First-principles data

The reaction O-H* + Nb(NtBu)(NEt2)3 → O-Nb(NtBu)(NEt2)2* + HNEt2 (first ligand exchange) on low-cristobalite SiO2(101) carrying 4.9 single (Q³) SiOH groups per 100 Å² (1.63 nm² cell) was studied in HSE06-D3(BJ)//r2SCAN+rVV10 (remark: not checked against measurements), where its energy change on reactant adsorption (adsorbed minus separated) equals -1.38 eV, its E(separated products) − E(separated reactants) equals -1.70 eV, its reaction energy from separated reactants to separated products at the most favorable site found equals -1.85 eV, its relative energy of the adsorbed product state before desorption (separated reactants = 0) equals -1.98 eV and its desorption energy of the gaseous byproduct equals 0.29 eV.